Simulation summary

At the r²SCAN+rVV10 level, (H3O)Nd(SO4)2 in P21/c shows a max. phonon frequency of 3314 cm-1, a frequency of the uppermost LO branch as q → 0 of 3314 cm-1, an average phonon frequency ⟨ω⟩ of 729 cm-1, a Debye characteristic temperature from the first moment of the phonon spectrum of 1398 K, a largest gap in the vibrational density of states (VDOS) of 1554 cm-1 and a ZPVE of 135.6 meV/atom.
At the r²SCAN+rVV10 level, Ag2 Ge1 Hg1 S2 Te2 in Fmm2, No. 42 (remark: has imaginary modes; may be too low, without LO-TO splitting) shows a max. phonon frequency of 351 cm-1.